DFT results

chalcopyrite silver thiogallate (I-42d, tetragonal), biaxial ε∥ = +1.2%, (100) plane by DFT-HSE06 → onset of strong absorption (10 per μm) 3.533 eV, reflectance at 589 nm 19.63 %, refractive index at 589 nm 2.591, extinction coefficient at 589 nm 0.001, refractive index at 193 nm 2.473, extinction coefficient at 193 nm 1.416; vs observed: unstrained AgGaS2 (chalcopyrite, I-42d): refractive index 2.4 (mid-infrared)
PbSnO3 (lead metastannate) (R-3, rhombohedral) by N12 → onset of strong absorption (10 per μm) 3.256 eV, reflectance at 589 nm 16.60 %, refractive index at 589 nm 2.375, extinction coefficient at 589 nm 0.000, refractive index at 193 nm 1.694, extinction coefficient at 193 nm 1.141
InAl3As3P (Amm2, orthorhombic), [100], [001] shear strain component = +4.5% by DFT-PBEsol → onset of strong absorption (10 per μm) 2.309 eV, reflectance at 589 nm 35.66 %, refractive index at 589 nm 3.940, extinction coefficient at 589 nm 0.303, refractive index at 193 nm 1.111, extinction coefficient at 193 nm 2.559
CuSc2AlO5 (P3m1, trigonal) by r2SCAN+rVV10 → onset of strong absorption (10 per μm) 3.573 eV, reflectance at 589 nm 13.31 %, refractive index at 589 nm 2.131, extinction coefficient at 589 nm 0.176, refractive index at 193 nm 2.807, extinction coefficient at 193 nm 0.876